RPBE ΔSCF on r2SCAN+rVV10 geometries predicts that a C atom (in CHF3, which has no bond to the surface; bonded to H and 3 F) of reacted CF3 (turned into CHF3 (with H from the slab, with no bond to the surface)) on H/Ru(0001) (1 ML, fcc hollow) (coverage 0.99 per nm²) (remark: not checked against measurements; other products may be lower) has a XPS chemical shift of C 1s vs. C bonded to 4 H in CH4(g) (adsorbate-free surface work function added) of 5.71 eV. PBEsol ΔSCF on r2SCAN+rVV10 geometries gives a C atom (in a molecule with no bond to the surface; bonded to 2 C and N) of intact adsorbed aniline on amorphous SiO2 with 4.1 OH per nm² (coverage 0.69 per nm²) (remark: its lab check passed, but had no case like this; one small patch, and a learned potential made the glass; the surface is metastable, as it has a lower form) a C 1s binding energy (referenced to the vacuum level of the adsorbate-free surface, calibrated to one measured line) of 291.24 eV. DD-r2SCAN + one-dimensional multiphonon theory with HSE06 coupling gives Al on Hf's site next to interstitial H in monoclinic HfO2 (P21/c) (net spin 1 μB at charge -1 and 0 μB at charge -2, in a metastable form at charge -1) (remark: one charge is never the lowest (negative U); it has rearranged away from the named sites; one vibration describes it poorly; the host also self-traps holes; other routes probably dominate; near or past the s-wave limit, so it only shows fast capture; depends on where the coupling is taken; such values missed their lab check badly, and real capture can be far faster) a direct multiphonon hole capture cross-section at 300 K, charge state -2 of 7.7e-19 cm². r2SCAN gives an O atom (bonded to 3 Ga; 2.94 Å from the defect) at an O vacancy (charge +2; the missing O was bonded to 2 Ga and 1 Zn; nearest metals Ga at 2.3 Å, Zn at 2.6 Å, Ga at 3.0 Å, Ga at 3.4 Å and Zn at 3.4 Å) in InGaZnO4 in the amorphous phase (remark: not checked against measurements; a learned potential made the glass; without the cell's charged background, about 0.2 eV higher per unit of positive charge; with the core hole its sign may differ) an initial-state O 1s core-level binding energy shift relative to the O average in the defect-free film of 0.56 eV and an initial-state oxygen 1s core-electron binding energy minus that of the same atom without the defect of 0.42 eV. r2SCAN+rVV10 predicts that the band of the Si-H stretch of SiH bonded to three Si (2 modes per cell) at the reacting site after the step O-H* + MoO2Cl2 → O-MoO2Cl* + HCl on Si(100)-(2×1), with one OH and one H on each dimer, and every OH on the same side of the row (1.2 nm² cell) (remark: the product may have lower forms) has a d_avg of the bonds involved in the stretching mode of 1.490 angstrom and a Cartesian force constant of the bonded pair projected onto the bond axis of 16.3 eV/Å². PBEsol on r2SCAN+rVV10 geometries gives the Ruddlesden-Popper phase Sr4Ti3O10 ((001) film at -2% biaxial strain, space group Cmce, the ideal Ruddlesden-Popper cell's axes a ≤ b) (remark: this method missed its lab check) a high-frequency dielectric constant along a of 5.80, a b-axis optical permittivity of 5.80 and an ε^∞_cc of 5.45. r2SCAN+rVV10 gives the reaction Mo(CO)6 → Mo(CO)5* + CO at a full inhibitor layer of butyltrihydroxysilane (bound by Si(nBu)(OH)3 + NH2* → SiC4H11O3* + NH3; 3.4 per nm²), less one molecule per cell, on a-Si3N4 with 4.3 NH2/nm² and 4.3 NH/nm² (1.16 nm² cell) (remark: not checked against measurements; its edge-sharing tetrahedra may be unusually reactive; one patch of a glass that a learned potential made; the reference layer relaxed to a lower form; the slab has a lower form) a reaction energy with the products still adsorbed, referenced to the separated reactants of 0.73 eV and a reaction energy from the separated reactants to the separated products of 0.62 eV. rev-vdW-DF2 predicts that IrH(PF3)* dissociation into IrH* and PF3* on the Al/Ir-terminated IrAl(110) surface (remark: this method missed its lab check; only an estimate, as no saddle converged) has an intrinsic activation energy of the surface step, from the adsorbed reactant of 1.05 eV. HSE06 predicts that a germanium dangling bond back-bonded to three oxygen atoms near the interface of GeO2 with Ge(001) (3.7 Å into the amorphous GeO2 from interface 2, total charge 0, reaction: Ge-H + H′2 → Ge-H′ + HH′) (remark: one path at one site in one model; not checked against measurements) has an E(initial) w.r.t. isolated passivated site (q = 0) + gas-phase H2 of -0.01 eV and a transition-state energy relative to the isolated neutral passivated site and gas-phase H2 of 3.25 eV. r2SCAN on r2SCAN+rVV10 geometries predicts that reacted acetic acid (split into C2H3O2 (on Al) and H (on O)) on clean α-Al2O3(0001) (coverage 0.73 per nm²) (remark: other products may be lower) has a change in vacuum level on adsorption (after minus before) of -0.20 eV. r2SCAN+rVV10//rev-vdW-DF2 gives the reaction CuCl* + H* → Cu* + HCl* on Cu(111) (remark: this method puts whole depositions too far uphill) a ΔE of reaction with adsorbates at infinite separation of 1.54 eV. RPBE//r2SCAN+rVV10 predicts that an inhibitor layer of butanal (bound by butanal → C4H7O* + H*) on bare (001) face of TiSi2 in the C54 structure (Strukturbericht notation) (1.57 nm² cell) (remark: r2SCAN+rVV10 missed its lab check on layers' densities and losses; the slab has a lower form) has a saturation coverage, until sites run out or further molecules gain over 1.4 eV less than the first of 3.2 molecules per nm². optB88-vdW//rev-vdW-DF2 predicts that the Langmuir–Hinshelwood step HI* + Br* → HBr* + I* on the (110) surface of Mo precovered with 6.2 Br per nm² (1.12 nm² cell) (remark: not checked against measurements) has a ΔE of reaction with adsorbates at infinite separation of -0.01 eV.